DFT results

compound & system & functional & remark & result \\
\hline
bare Au(111) & ordered monolayer of the phosphonic acid C12H24F3O3P (R-PO(OH)2 → RPO3H* + ½ H2, R = 12,12,12-trifluorododecyl), 3.43 molecules per nm², 1 per cell & optB88-vdW on rev-vdW-DF2 geometries & not checked against measurements; noisy by about 0.05 eV; without the herringbone reconstruction & work function Φ of the uncoated substrate 5.48 eV \\
wurtzite-structure AlN with 33.3% of its cation sites occupied by Y & (0001) layer biaxially strained by +3%, one Al32Y16N48 quasirandom cell, no configurational averaging & r2SCAN+rVV10 & - & average Bader charge of Al 2.48 e \\
α-aluminum(III) oxide & Hf_Al–Zn_Al pair, charge 0, atom: Zn with 6 O at 1.90 to 2.31 Å, part of the defect & PBEsol ΔSCF on r2SCAN geometries & such values missed their lab check, which had only other elements & Zn 2p BE shift referenced to the zinc-on-aluminum defect with charge -1 0.71 eV \\
clean β-Si3N4(0001) surface & surface N atom (bonded to 2 Si, and to Zr of the adsorbate; 0.2 Å below the adsorbate-free surface's top heavy atom; one of 3 alike) beside intact adsorbed Zr(NEtMe)4, θ = 0.67 nm⁻² & PBEsol ΔSCF on r2SCAN+rVV10 geometries & its lab check passed, but had no case like this; the surface is metastable, as it has a lower form; partly dissociated, with a bond stretched by over 18% & EB(N 1s) (adsorbate-free surface E_vac = 0, calibrated to one experimental line) 402.10 eV; N 1s binding energy shift relative to the substrate peak -0.71 eV \\
P penetration into Cu(100) & 1.7 phosphorus atoms per square nanometre, from its most stable site on the surface to its most stable site 2.15 to 4.3 Å down & BEEF-vdW + harmonic transition-state theory on rescaled rev-vdW-DF2 geometries and vibrations & not checked against measurements; the saddle leads to a state with a displaced host atom & log₁₀ rate constant (s⁻¹) at 200 °C -17.8; log₁₀ rate constant (s⁻¹) at 300 °C -12.5; log₁₀ rate constant (s⁻¹) at 400 °C -8.8 \\
Ge(100)-(2×1) with the dangling bond of every dimer atom saturated by one H & C atom (in C4H10AlO; bonded to 3 H and Al) of the adsorbed product of the step Ge-H* + AlMe2(OiPr) → Ge-AlMe(OiPr)* + CH4, θ = 0.78 nm⁻² & PBEsol ΔSCF on r2SCAN+rVV10 geometries & not checked against measurements; the product may have lower forms & ΔBE(C 1s) vs. C bonded to 3 H and Al in AlMe2(OiPr)(g) -1.27 eV \\
ZrO2 with the antipolar Pbca structure & epitaxial constraint: polar phase (011), biaxial strain +2%, orientation chosen by lowest energy for this phase & HSE06 on r2SCAN+rVV10 geometries & not checked against measurements & top of the occupied states relative to that of the polar orthorhombic Pca2_1 film, anion-aligned -0.08 eV; conduction band edge relative to that of the polar Pca21 film, with levels aligned at the anions -0.18 eV \\
gaseous SbCl2(NEtMe) & name: dichloro(ethylmethylamido)antimony & r2SCAN-D4//ωB97X-D3(BJ) & not checked against measurements & VIE 8.41 eV; adiabatic electron affinity Eea 1.53 eV; negative-ion vertical detachment energy 2.71 eV \\
2H-aluminium nitride & point defect Os_Al, charge -2, spin 3/2, about C3v symmetry, nucleus: Al with 4 N at 1.83 to 1.92 Å, 3.09 Å from the atom with the most spin, mean of 6 alike & PBEsol on HSE06 geometries & - & ²⁷Al CQ -6.32 MHz; atomic spin population (Voronoi partitioning) 0.036 electrons \\
a-InGaZnO (In:Ga:Zn = 1:4:1) & Ga atom (bonded to 4 O; 3.94 Å from the defect) at an O vacancy holding one H (charge -1; as H on metal; the missing O was bonded to 3 Ga; nearest metals Ga at 1.7 Å, Ga at 1.7 Å, Ga at 1.7 Å, Ga at 3.5 Å and Ga at 3.7 Å) & r2SCAN & not checked against measurements; a learned potential made the glass; metals trap two of the electrons, and in HSE06 such forms are almost never as stable as charge +1; without the cell's charged background, about 0.2 eV higher per unit of positive charge; with the core hole its sign may differ & initial-state Ga 1s binding energy relative to the average for gallium in the defect-free film 0.00 eV; initial-state Ga 1s core-level binding energy shift relative to the same atom in the defect-free structure 0.11 eV \\
α-cristobalite SiO2(101) at a single-silanol coverage of 4.9 groups/nm² & etch step (*O)SiF3 + ClF3(g) → *OClF2 + SiF4(g) (ClF3 breaking the last Si-O back bond; once the site has reacted with 2 HF), supercell cross-section 1.63 nm² & RPBE//r2SCAN+rVV10 & r2SCAN+rVV10 missed its lab check on barriers; a higher saddle may lie on the way; a lower path may exist; the saddle covers only a later part of the step; the saddle covers only part of the step & backward activation energy Ea,b (adsorbed products as reference) 1.57 eV \\
cubic boron monoarsenide & C_As–C_As pair, charge 0, Cs symmetry, local vibrational mode: the 2nd highest of 12 found about its light atoms & PBEsol at r2SCAN's lattice & the structure may be metastable in r2SCAN; further local modes may be missing & harmonic vibrational frequency (64-site supercell, single k-point) 892 1/cm \\
lateral B transport along the coincidence interface of the (111) face of Cu with the Si-terminated (111) face of 3C-SiC & commensurate 13:9 interface supercell, rotated 13.9°, SiC strained -1.4%/-1.4% & r2SCAN & this method missed its lab check; an idealized interface & total activation energy for diffusion along [-101] 1.40 eV; total activation energy for diffusion along [1-21] 1.40 eV; minimum activation energy over directions, referenced to bulk diffusion 0.45 eV; ΔQ + E_seg for the direction of lowest activation energy, with ΔQ = Qgb − Q_bulk -0.55 eV \\
(111) face of bare aluminum & ordered monolayer of the alcohol C12H26O (R-OH → RO* + ½ H2, R = dodecyl), molecules packed at 3.63 per nm², 1 to a cell & rev-vdW-DF2 & not checked against measurements & work function Φ of the uncoated substrate 4.30 eV \\
Al–O bond cleavage in AlCl2(H2O)-OAl(OH)2(H2O) (a cluster model of Al2O3) by HF in aqueous solution & 3 additional explicit water molecules, 1 M etchant, pathway in which the metal first binds the incoming group & ωB97M-V/SMD//B3LYP-D4 & this method missed its lab check; includes the metal's uptake of water; the metal may hold too few waters; forms with a further bridge, which can be much lower, were left out & E_elec(RC) rel. to isolated reactants -107.7 kJ/mol; electronic energy of the first transition state (Al-F bond formation) relative to the separated reactants -86.6 kJ/mol; relative electronic energy of the intermediate with the bond uncleaved and a new ligand other than water at the metal center (separated reactants = 0) -143.4 kJ/mol; relative electronic energy of TS2 (Al-O scission, separated reactants as zero) -99.1 kJ/mol; electronic energy of the product complex relative to the isolated reactants -126.0 kJ/mol \\
product complex for the gas-phase protonolysis reaction AlCl3 + HBr → AlBrCl2 + HCl & multiplicity = 1 & PBE0-D3(BJ)//ωB97X-D3(BJ) & not checked against measurements & 298 K enthalpy referenced to the isolated reactants -37.0 kJ/mol \\
amorphous Ta2O5 slab terminated with OH at an areal density of 4.7 nm⁻² & etch step *Ta + *OH + HF(g) + H2O(g) → *Ta-F + H2O(g) + H2O(g) (HF turning OH into H2O, with H2O as the proton's relay), at a site with one Ta that starts bonded to O at 1.88, O at 1.89, O at 1.90, O at 1.91 and O at 2.05 Å, 1.27 nm² cell & r2SCAN+rVV10 & one patch of a glass that a learned potential made; the saddle may be that of another motion; the surface is metastable, as it has a lower form; charges from the smooth valence density & Bader charge on the reacting Ta in the TS 2.98 e; Bader charge on the reacting F in the TS -0.77 e \\
2H-MoS2:C (P63/mmc, [C] = 7.7×10²⁰ cm⁻³, 2.08% of S sites) & ordered uncharged dopants in a bulk layered crystal, r2SCAN+rVV10-optimized lattice of the undoped material, spin-orbit effects ignored & HSE06 on r2SCAN+rVV10 geometries & not checked against measurements & calculated energy gap of the pure host crystal 1.489 eV \\
elementary step Al(CH3)Cl2* + * → AlCl2* + CH3* on Co(0001) & - & harmonic transition-state theory on rev-vdW-DF2 & this method missed its lab check on barriers; the barrier may be far too high, as the path may not begin at the reactant's lowest pose; no saddle, as the path falls straight to the products & log10 of the reverse reaction rate per site in s⁻¹ at unit coverages and 300 °C 10.1; log10 of the reactive sticking coefficient at 300 °C 0.0 \\
amorphous SiOₓ with x = 1.75 (modelled as Si40O70) & reaction Si-O + HCl → Si-Cl + H-O of one molecule with one Si-O bond, at one 1.62 Å bond picked as typical, with the attacked Si bonded to 4 O, and the leaving O to 2 Si at an angle of 127° to the bond & transition-state theory on r2SCAN+rVV10 & not checked against measurements; the glass is a bond-switching model; rough, as the saddle's unstable mode wasn't resolved; no tunnelling or back reaction & log10(A/s⁻¹) at 900 °C (ZPE term included in A) 11.0 \\
Nb substituting for one Si atom at a depth of 2.6 Å in Si-terminated RhSi(011) (MnP structure) & indexed with b < a < c & RPBE on rescaled rev-vdW-DF2 geometries & the same calculation in rev-vdW-DF2 missed its lab check on pure metals; reference state: a whole plane shifted sideways, so it may depend on the slab's size & segregation energy relative to the equivalent site 4.2 Å below the surface (negative if this site is favored) -0.78 eV \\
aqueous conversion of [Sc(C6H4O2)(H2O)4]⁺ (octahedral, singlet, ligand bound by 2 phenolic O) to [Sc(C6H4O2)(H2O)5]⁺ (pentagonal bipyramidal, singlet, ligand bound by 2 phenolic O) & balanced by liquid water; ligand, in any protonation state: catecholate & ωB97M-V/SMD//B3LYP-D4 with no outer waters & not checked against measurements & ΔG°(25 °C) 5.1 kJ/mol \\
amorphous SiO2 on amorphous InGaZnO4 & Ga atom (bonded to 4 O at 1.82 to 1.90 Å; 3.8 Å from the defect's centre; 2.8 Å into the amorphous InGaZnO4 from the interface) at interstitial O (charge 0; 6.2 Å into the amorphous InGaZnO4 from the interface) in a stack & PBEsol ΔSCF on HSE06 geometries & atoms' shifts narrowly missed their lab check; one small model of the interface; includes a wider rearrangement of the stack; atoms move off their sites & ΔEB(Ga 2p) referenced to the average line position inside the a-InGaZnO4 layer without the defect -0.03 eV; ΔE_init(Ga 2p) relative to the mean binding energy inside defect-free a-InGaZnO4 -0.05 eV; core-hole screening part of the gallium 2p XPS peak shift from the mean position inside the defect-free amorphous InGaZnO4 layer 0.02 eV \\
bare MgO(100) surface & O atom (bonded to C; accepting an H bond from O) of intact adsorbed hexafluoroacetylacetone (enol), θ = 0.71 nm⁻² & r2SCAN+rVV10 & at best metastable, as a reacted form is lower; a bond of the surface opens & oxygen–carbon bond length 1.27 Å; H-to-acceptor distance in the hydrogen bond received from oxygen 1.39 Å; vertical position with respect to the top non-H surface atom prior to adsorption 3.1 Å \\